Simulation summary

PBE0-D3(BJ) on r2SCAN+rVV10 geometries run on a-SiOCN containing 11 at.% H (Si40O40N18C10H14 cell), reaction Si-O + H2O → Si-OH + H-O of one molecule with one Si-O bond, at one Si–O–Si linkage of 133°, 1.68 Å breaking bond selected for a low-energy saddle point, target Si bonded to 2 O and 2 C, leaving O to 2 Si (remark: the glass is a bond-switching model; the attacked bond doesn't fully break) finished: calculated gap of the cell at Γ (at the transition state) = 6.69 eV, calculated gap of the cell at Γ (in the product) = 6.67 eV
HSE06 hybrid DFT run on sinoite (Si2N2O), Ti_Si defect, charge -1, spin 1/2, about C1 symmetry, nucleus: Si with 1 O at 1.63 Å and 3 N at 1.67 to 1.74 Å, 3.01 Å from the atom with the most spin (remark: the isotropic part lacks core polarization) finished: principal ²⁹Si hyperfine value (smallest in size) = -29.2 MHz, principal ²⁹Si hyperfine value (middle in size) = -29.7 MHz, principal ²⁹Si hyperfine value (largest in size) = -34.0 MHz
ωB97X-D3(BJ) run on gas-phase ligand exchange between Ga(CH3)3 and BCl3 to form Ga(CH3)2Cl and BCl2CH3 finished: reaction entropy at 298 K and 1 bar = 12.5 J/(mol K), zero-point contribution to the reaction enthalpy = 4.6 kJ/mol
HSE06 on r2SCAN geometries run on amorphous In-Zn oxide (In:Zn = 1:3), O atom (bonded to 2 In and 2 Zn at 1.98 to 2.17 Å), defect-free, quenched sample 4 (remark: such values missed their lab check; a learned potential made the glass) finished: quadrupole coupling C_Q of ¹⁷O = 1.21 MHz